Computed values

crystal  system  method  remark  result
dimerized Si(100) (2×1) with a monolayer of Cl, one on each dimer atom  C atom (in C2H5; bonded to 3 H and C) of reacted GaEt3 (split into C4H10ClGa (with Cl from the slab, with no bond to the surface) and C2H5 (on Si)), coverage 0.85 per nm²  PBEsol ΔSCF on r²SCAN+rVV10 geometries  not checked against measurements; other products may be lower  core-level C 1s binding-energy shift (relative to C bonded to 3 H and C in gaseous GaEt3) -0.79 eV
Ru(0001), with a quarter layer of O in hcp hollows (2×2)  C atom (in C8H10O2Ru; bonded to 3 C and Ru; one of 2 alike) of the adsorbed product of the step Ru(dmbd)(CO)3 → Ru(dmbd)(CO)2* + CO* (dmbd = 2,3-dimethylbutadiene), coverage 0.99 per nm²  RPBE ΔSCF on r²SCAN+rVV10 geometries  not checked against measurements; the product may have lower forms  core-level C 1s binding-energy shift (relative to C bonded to 3 C and Ru in gaseous Ru(dmbd)(CO)3, after adding the adsorbate-free surface's work function) -1.39 eV
(101) face of alpha-cristobalite SiO₂ carrying 4.9 hydroxyls per square nanometre as single silanols  C atom (in C7H11Ru; bonded to 3 H and C; one of 2 alike) of the adsorbed product of the step O-H* + Ru(EtCp)(dmpd) → O-Ru(dmpd)* + EtCpH (dmpd = 2,4-dimethylpentadienyl), coverage 0.61 per nm²  HSE06 ΔSCF on r²SCAN+rVV10 geometries  not checked against measurements; the product may have lower forms  core-level C 1s binding-energy shift (relative to C bonded to 3 H and C in gaseous Ru(EtCp)(dmpd), 1.52 Å from its heavy neighbour) 0.33 eV
0.5 ML O(3-fold hollow)/Mo(110)-(2×1)  C atom (bonded to 3 H and C) of intact adsorbed BuSH, coverage 0.89 per nm²  RPBE ΔSCF on r²SCAN+rVV10 geometries  not checked against measurements; at best metastable, as a reacted form is lower; the hole is probably overscreened in this small cell  core-level C 1s binding-energy shift (relative to C bonded to 3 H and C in gaseous BuSH, after adding the adsorbate-free surface's work function) -1.03 eV